Simulation summary

DFT-r2SCAN gives the (121) surface of SrZrO3 in Imma a surface energy of 1.29 J/m2.
DFT-r2SCAN predicts that Ca5Nb3O12(0 0 1) surface in P21/c, #14 has a surface energy of 1.17 J/m2.
DFT-r2SCAN gives Cs2SiAs2(1 3 0) surface in Ibam, #72 a surface energy of 0.15 J/m2.
DFT-r2SCAN predicts that CaAl2C2(0001) surface in P-3m1, #164 has a surface energy of 1.66 J/m2.
DFT-r2SCAN gives gallium(III) oxide(1 5 0) surface in Immm, #71 a surface energy of 1.13 J/m2.
DFT-r2SCAN gives β-tellurium trioxide(10-10) surface a surface energy of 1.43 J/m2.
DFT-r2SCAN predicts that the (11-2) surface of V2O5 in P21/c has a surface energy of 0.31 J/m2.
DFT-r2SCAN gives the (11-20) surface of wurtzite LiF in P63mc a surface energy of 0.60 J/m2. In the lab, LiF (phase not stated) shows a surface energy of 0.34 J/m² (78 K).
DFT-r2SCAN predicts that the (211) surface of Y2CuTe4 in Fd-3m (remark: perhaps lowered by a distortion) has a surface energy of 0.40 J/m2.
r2SCAN+rVV10 gives Cs8CrO5(N3)3F(1 1 -1) surface in P1, #1 (spin-paired calculation) (remark: perhaps lowered by a distortion) a surface energy of 0.27 J/m2.
DFT-r2SCAN predicts that the (331) surface of Ni2NbSn in Fm-3m (no spin) has a surface energy of 1.51 J/m2.
DFT-r2SCAN gives Ni12Al11Si(02-21) surface in P3, #143 (spin-paired calculation) a surface energy of 2.25 J/m2.
DFT-r2SCAN predicts that CaMg3Zn2P4(01-11) surface in P-3m1, #164 has a surface energy of 0.78 J/m2.
DFT-PBEsol predicts that ZrTaCo2(1 0 0) surface in P21/m, #11 (spin-paired calculation) has a surface energy of 2.33 J/m2.
DFT-r2SCAN gives CoNi3Si8(1 1 1) surface in Pm-3m, #221 (spin-paired calculation) a surface energy of 1.30 J/m2.
DFT-r2SCAN predicts that Ca2MnRuO6(1 1 0) surface in P21/c, #14 has a surface energy of 1.32 J/m2.
DFT-r2SCAN predicts that ordered Sn0.5Ge0.5S(0 0 1) surface in P21, #4 has a surface energy of 0.23 J/m2.
r2SCAN+U gives orthorhombic gallium ferrite(0 1 1) surface (remark: may be polar) a surface energy of 1.20 J/m2.
DFT-r2SCAN predicts that MnAs2O6(10-12) surface in P-31m, #162 has a surface energy of 0.88 J/m2.
DFT-r2SCAN predicts that Mo3MnC2(1 0 -1) surface in Pc, #7 has a surface energy of 2.61 J/m2.
r2SCAN+D4 gives the (114) surface of chalcopyrite ZnGeSb2 in I-42d a surface energy of 0.68 J/m2.
DFT-r2SCAN predicts that Ba3SiSe5(1 1 2) surface in I4/mcm, #140 has a surface energy of 0.47 J/m2.
DFT-PBEsol predicts that Nb2Mn3Be(01-12) surface in R-3m, #166 (spin-paired calculation) has a surface energy of 3.17 J/m2.
DFT-r2SCAN predicts that Sr2TiVN4(1 1 5) surface in P4mm, #99 (remark: may be polar) has a surface energy of 1.16 J/m2.